Computed values

Within mBEEF, β-AgAlO2 (ε_[001] = +4.5%, uniaxial) is found to have an energy relative to the unstrained cell of 10.49 meV/atom and a uniaxial stress, positive in tension of 6.025 GPa.
RbKCaSnO4 (space group #10) ((001)-plane biaxial strain: +3%, cell clamped out of plane) was studied in PBEsol+D3, where its energy relative to the unstrained cell equals 18.07 meV/atom and its mean in-plane stress, positive in tension equals 6.053 GPa.
Within PET-OMat-S (machine-learned potential), TiAg (space group Pmma) (+2.4% biaxial strain in the (010) plane, other dimensions held) is found to have an energy relative to the unstrained cell of 13.18 meV/atom and a mean in-plane stress, positive in tension of 4.567 GPa.
rock-salt ZnO (ε_[111] = -1%, uniaxial) was studied in r2SCAN, where its energy relative to the unstrained cell equals 0.744 meV/atom and its uniaxial stress, positive in tension equals -2.442 GPa.
Within r2SCAN, AgCuMgSnTe4 (space group I-4) (+1% uniaxial strain along [001]) is found to have an energy relative to the unstrained cell of 0.284 meV/atom and a uniaxial stress, positive in tension of 0.289 GPa.
Mg2STe (space group P3m1) (+2.25% biaxial strain in the (0001) plane) was studied in rSCAN, where its energy relative to the unstrained cell equals 6.231 meV/atom and its mean in-plane stress, positive in tension equals 1.631 GPa.
Within SevenNet-0 (machine-learned potential), VCrNi8 (space group #83) (-2.4% isotropic strain within the (001) plane) is found to have an energy relative to the unstrained cell of 7.570 meV/atom and a mean in-plane stress, positive in tension of -5.122 GPa.
Within PET-OMAD-S (machine-learned potential), Si4C3Ge (space group #121) (ε_[001] = +1.6%, uniaxial) is found to have an energy relative to the unstrained cell of 2.118 meV/atom and a uniaxial stress, positive in tension of 3.444 GPa.
SrAl4O7 (space group #15) (ε_[010] = +2%, uniaxial) was studied in SevenNet-0 (machine-learned potential), where its energy relative to the unstrained cell equals 2.621 meV/atom and its uniaxial stress, positive in tension equals 3.132 GPa.
V4FeW3 (space group #229) (+3.6% [110]/[001] shear strain) was studied in PET-OMAD-S (machine-learned potential), where its energy relative to the unstrained cell equals 4.070 meV/atom and its shear stress equals 2.697 GPa.
Within PBEsol, Hg2Zn3S2Te3 (space group R3m) (+3% shear strain between [1-100] and [11-20]) is found to have an energy relative to the unstrained cell of 1.357 meV/atom and a shear stress of 0.593 GPa.
Bi2O2Se (space group #139) (-3% isotropic strain within the (110) plane) was studied in PBEsol+D3, where its energy relative to the unstrained cell equals 19.76 meV/atom and its mean in-plane stress, positive in tension equals -6.147 GPa.